DFT results

r2SCAN, quasi-harmonic to first order run on Cu2BeGeSe4 in I-4 finished: r²SCAN orientation-averaged coefficient of linear thermal expansion at 300 K = 10.2 ×10⁻⁶ K⁻¹, mean αL (r²SCAN, 300–1000 K) = 11.1 ×10⁻⁶ K⁻¹, mode-averaged Grüneisen parameter at 300 K calculated with the r²SCAN functional = 1.16, r2SCAN thermal pressure coefficient at 300 K = 2.16 MPa/K
r2SCAN, quasi-harmonic to first order run on zinc blende GeC finished: r²SCAN orientation-averaged coefficient of linear thermal expansion at 300 K = 3.6 ×10⁻⁶ K⁻¹, mean αL (r²SCAN, 300–1000 K) = 5.2 ×10⁻⁶ K⁻¹, mode-averaged Grüneisen parameter at 300 K calculated with the r²SCAN functional = 0.871, r2SCAN thermal pressure coefficient at 300 K = 1.97 MPa/K
r2SCAN, quasi-harmonic to first order run on NiAs-type ScTe finished: r²SCAN orientation-averaged coefficient of linear thermal expansion at 300 K = 12.6 ×10⁻⁶ K⁻¹, mean αL (r²SCAN, 300–1000 K) = 13.3 ×10⁻⁶ K⁻¹, mode-averaged Grüneisen parameter at 300 K calculated with the r²SCAN functional = 1.53, r2SCAN thermal pressure coefficient at 300 K = 2.40 MPa/K
r2SCAN, quasi-harmonic to first order run on CuNiCoGe2 in Pmma, No. 51 finished: r²SCAN orientation-averaged coefficient of linear thermal expansion at 300 K = 12.6 ×10⁻⁶ K⁻¹, mean αL (r²SCAN, 300–1000 K) = 13.2 ×10⁻⁶ K⁻¹, mode-averaged Grüneisen parameter at 300 K calculated with the r²SCAN functional = 1.87, r2SCAN thermal pressure coefficient at 300 K = 5.73 MPa/K
r2SCAN, quasi-harmonic to first order run on Nb3HfC4 in R-3m, No. 166 finished: r²SCAN orientation-averaged coefficient of linear thermal expansion at 300 K = 6.2 ×10⁻⁶ K⁻¹, mean αL (r²SCAN, 300–1000 K) = 7.4 ×10⁻⁶ K⁻¹, mode-averaged Grüneisen parameter at 300 K calculated with the r²SCAN functional = 2.00, r2SCAN thermal pressure coefficient at 300 K = 5.41 MPa/K
r2SCAN, quasi-harmonic to first order run on CrBa3N3 in P6_3/m, No. 176 finished: r²SCAN orientation-averaged coefficient of linear thermal expansion at 300 K = 11.8 ×10⁻⁶ K⁻¹, mean αL (r²SCAN, 300–1000 K) = 11.99 ×10⁻⁶ K⁻¹, mode-averaged Grüneisen parameter at 300 K calculated with the r²SCAN functional = 0.65, r2SCAN thermal pressure coefficient at 300 K = 0.97 MPa/K
r2SCAN+rVV10, quasi-harmonic to first order run on Sc3InO in Pm-3m finished: r²SCAN orientation-averaged coefficient of linear thermal expansion at 300 K = 11.4 ×10⁻⁶ K⁻¹, mean αL (r²SCAN, 300–1000 K) = 12.7 ×10⁻⁶ K⁻¹, mode-averaged Grüneisen parameter at 300 K calculated with the r²SCAN functional = 1.64, r2SCAN thermal pressure coefficient at 300 K = 3.57 MPa/K
r2SCAN, quasi-harmonic to first order run on RuPrO3 in Pnma, No. 62 finished: r²SCAN orientation-averaged coefficient of linear thermal expansion at 300 K = 5.4 ×10⁻⁶ K⁻¹, mean αL (r²SCAN, 300–1000 K) = 6.0 ×10⁻⁶ K⁻¹, mode-averaged Grüneisen parameter at 300 K calculated with the r²SCAN functional = 1.13, r2SCAN thermal pressure coefficient at 300 K = 3.07 MPa/K
r2SCAN, quasi-harmonic to first order run on fcc Ir finished: r²SCAN orientation-averaged coefficient of linear thermal expansion at 300 K = 6.41 ×10⁻⁶ K⁻¹, mean αL (r²SCAN, 300–1000 K) = 6.7 ×10⁻⁶ K⁻¹, mode-averaged Grüneisen parameter at 300 K calculated with the r²SCAN functional = 2.51, r2SCAN thermal pressure coefficient at 300 K = 7.18 MPa/K; vs measured: linear thermal expansion coefficient = 6.8 10⁻⁶/K (293 K), Grüneisen parameter = 2.39
r2SCAN, quasi-harmonic to first order run on A15 Mo3Ge finished: r²SCAN orientation-averaged coefficient of linear thermal expansion at 300 K = 6.4 ×10⁻⁶ K⁻¹, mean αL (r²SCAN, 300–1000 K) = 6.8 ×10⁻⁶ K⁻¹, mode-averaged Grüneisen parameter at 300 K calculated with the r²SCAN functional = 1.86, r2SCAN thermal pressure coefficient at 300 K = 4.81 MPa/K
r2SCAN, quasi-harmonic to first order run on Ni2Co7 in P-31m, No. 162 finished: r²SCAN orientation-averaged coefficient of linear thermal expansion at 300 K = 11.1 ×10⁻⁶ K⁻¹, mean αL (r²SCAN, 300–1000 K) = 11.9 ×10⁻⁶ K⁻¹, mode-averaged Grüneisen parameter at 300 K calculated with the r²SCAN functional = 1.91, r2SCAN thermal pressure coefficient at 300 K = 7.00 MPa/K
r2SCAN, quasi-harmonic to first order run on chalcopyrite CdGeP2 finished: r²SCAN orientation-averaged coefficient of linear thermal expansion at 300 K = 6.0 ×10⁻⁶ K⁻¹, mean αL (r²SCAN, 300–1000 K) = 6.8 ×10⁻⁶ K⁻¹, mode-averaged Grüneisen parameter at 300 K calculated with the r²SCAN functional = 0.80, r2SCAN thermal pressure coefficient at 300 K = 1.31 MPa/K; vs measured: linear thermal expansion coefficient = 3.2 10⁻⁶/K (300 K)
r2SCAN, quasi-harmonic to first order run on Al2Si2O7 in C2/c, No. 15 finished: r²SCAN orientation-averaged coefficient of linear thermal expansion at 300 K = 2.1 ×10⁻⁶ K⁻¹, mean αL (r²SCAN, 300–1000 K) = 3.7 ×10⁻⁶ K⁻¹, mode-averaged Grüneisen parameter at 300 K calculated with the r²SCAN functional = 0.37, r2SCAN thermal pressure coefficient at 300 K = 0.87 MPa/K, r2SCAN lattice thermal expansion coefficient (1/a)(da/dT) at 300 K = 2.3 ×10⁻⁶ K⁻¹, linear thermal expansion coefficient along the b axis at 300 K (r2SCAN) = 2.8 ×10⁻⁶ K⁻¹
r2SCAN, quasi-harmonic to first order run on Hf3BN2 in Immm, No. 71 finished: r²SCAN orientation-averaged coefficient of linear thermal expansion at 300 K = 6.7 ×10⁻⁶ K⁻¹, mean αL (r²SCAN, 300–1000 K) = 7.75 ×10⁻⁶ K⁻¹, mode-averaged Grüneisen parameter at 300 K calculated with the r²SCAN functional = 1.80, r2SCAN thermal pressure coefficient at 300 K = 4.74 MPa/K
r2SCAN, quasi-harmonic to first order run on CaRh2O4 in Pnma finished: r²SCAN orientation-averaged coefficient of linear thermal expansion at 300 K = 7.02 ×10⁻⁶ K⁻¹, mean αL (r²SCAN, 300–1000 K) = 8.5 ×10⁻⁶ K⁻¹, mode-averaged Grüneisen parameter at 300 K calculated with the r²SCAN functional = 1.43, r2SCAN thermal pressure coefficient at 300 K = 4.12 MPa/K
r2SCAN, quasi-harmonic to first order run on Ti4GeSi3 in P2_1/m, No. 11 finished: r²SCAN orientation-averaged coefficient of linear thermal expansion at 300 K = 8.6 ×10⁻⁶ K⁻¹, mean αL (r²SCAN, 300–1000 K) = 9.6 ×10⁻⁶ K⁻¹, r2SCAN thermal pressure coefficient at 300 K = 3.74 MPa/K, r2SCAN lattice thermal expansion coefficient (1/a)(da/dT) at 300 K = 7.1 ×10⁻⁶ K⁻¹, linear thermal expansion coefficient along the b axis at 300 K (r2SCAN) = 8.3 ×10⁻⁶ K⁻¹, thermal expansion coefficient along the c axis at 300 K calculated with r2SCAN = 10.3 ×10⁻⁶ K⁻¹
r2SCAN, quasi-harmonic to first order run on Ir6LaB4 in P6/mmm, No. 191 finished: r²SCAN orientation-averaged coefficient of linear thermal expansion at 300 K = 6.1 ×10⁻⁶ K⁻¹, mean αL (r²SCAN, 300–1000 K) = 7.0 ×10⁻⁶ K⁻¹, mode-averaged Grüneisen parameter at 300 K calculated with the r²SCAN functional = 1.81, r2SCAN thermal pressure coefficient at 300 K = 4.34 MPa/K
r2SCAN, quasi-harmonic to first order run on Ni2Co2MgY in Imm2, No. 44 finished: r²SCAN orientation-averaged coefficient of linear thermal expansion at 300 K = 11.7 ×10⁻⁶ K⁻¹, mean αL (r²SCAN, 300–1000 K) = 12.2 ×10⁻⁶ K⁻¹, mode-averaged Grüneisen parameter at 300 K calculated with the r²SCAN functional = 1.49, r2SCAN thermal pressure coefficient at 300 K = 4.08 MPa/K
r2SCAN, quasi-harmonic to first order run on Pd3Ca2O8 in C2/m, No. 12 finished: r²SCAN orientation-averaged coefficient of linear thermal expansion at 300 K = 5.84 ×10⁻⁶ K⁻¹, mean αL (r²SCAN, 300–1000 K) = 7.3 ×10⁻⁶ K⁻¹, mode-averaged Grüneisen parameter at 300 K calculated with the r²SCAN functional = 0.89, r2SCAN thermal pressure coefficient at 300 K = 2.17 MPa/K
r2SCAN, quasi-harmonic to first order run on Mn2BaP2 in I4/mmm, No. 139 finished: r²SCAN orientation-averaged coefficient of linear thermal expansion at 300 K = 16.0 ×10⁻⁶ K⁻¹, mean αL (r²SCAN, 300–1000 K) = 16.6 ×10⁻⁶ K⁻¹, mode-averaged Grüneisen parameter at 300 K calculated with the r²SCAN functional = 1.44, r2SCAN thermal pressure coefficient at 300 K = 2.57 MPa/K
r2SCAN, quasi-harmonic to first order run on Ti5ZrN4 in C2/m, No. 12 finished: r²SCAN orientation-averaged coefficient of linear thermal expansion at 300 K = 6.2 ×10⁻⁶ K⁻¹, mean αL (r²SCAN, 300–1000 K) = 7.56 ×10⁻⁶ K⁻¹, mode-averaged Grüneisen parameter at 300 K calculated with the r²SCAN functional = 1.40, r2SCAN thermal pressure coefficient at 300 K = 3.84 MPa/K
r2SCAN, quasi-harmonic to first order run on BaNdAl3O7 in Cmm2 finished: r²SCAN orientation-averaged coefficient of linear thermal expansion at 300 K = 6.0 ×10⁻⁶ K⁻¹, mean αL (r²SCAN, 300–1000 K) = 7.3 ×10⁻⁶ K⁻¹, mode-averaged Grüneisen parameter at 300 K calculated with the r²SCAN functional = 0.96, r2SCAN thermal pressure coefficient at 300 K = 2.04 MPa/K
r2SCAN, quasi-harmonic to first order run on HfTa3C2 in P-3m1 finished: r²SCAN orientation-averaged coefficient of linear thermal expansion at 300 K = 4.6 ×10⁻⁶ K⁻¹, mean αL (r²SCAN, 300–1000 K) = 5.13 ×10⁻⁶ K⁻¹, mode-averaged Grüneisen parameter at 300 K calculated with the r²SCAN functional = 1.34, r2SCAN thermal pressure coefficient at 300 K = 3.15 MPa/K
r2SCAN, quasi-harmonic to first order run on Ti3InN2 in P6_3/mmc, No. 194 finished: r²SCAN orientation-averaged coefficient of linear thermal expansion at 300 K = 8.41 ×10⁻⁶ K⁻¹, mean αL (r²SCAN, 300–1000 K) = 9.7 ×10⁻⁶ K⁻¹, mode-averaged Grüneisen parameter at 300 K calculated with the r²SCAN functional = 1.64, r2SCAN thermal pressure coefficient at 300 K = 4.36 MPa/K